First-principles data

crystal & case & functional & remark & result \\
\hline
GaN(0001) with 3/4 ML OH and 1/4 ML H2O on the top-layer Ga atoms & inhibitor layer of butanethiol (bound by BuSH + OH* → C4H9S* + H2O), 1.05 nm² cell & ωB97M-V//r2SCAN+rVV10 & r2SCAN+rVV10 missed its lab check on layers' densities and losses; the slab has a lower form; this layer may not form & differential adsorption reaction energy per molecule, 0 → 1 molecules/nm² (negative = exothermic) -0.27 eV \\
a-HfO2 (6.7 OH/nm²) & reaction O-H* + HfCl4 → O-HfCl3* + HCl at a full inhibitor layer of octylphosphonic acid (bound by OctPO3H2 + OH* → PC8H17O3* + H* + H2O; 5.0 per nm²), 1.19 nm² cell, gas at 10 Pa & transition-state theory on rev-vdW-DF2//r2SCAN+rVV10 & not checked against measurements; a surface atom is drawn up, over an unknown barrier; from a constrained structure, not a true saddle; one patch of a glass that a learned potential made; the final products' energy is unknown; the reference layer relaxed to a lower form; with estimated vibrations & log10 of the net rate per site in s⁻¹ at 150 °C, for this reaction in the absence of competing ones -64.7; log10 of the net rate per site in s⁻¹ at 250 °C, for this reaction in the absence of competing ones -52.5; log10 of the net rate per site in s⁻¹ at 350 °C, for this reaction in the absence of competing ones -44.3 \\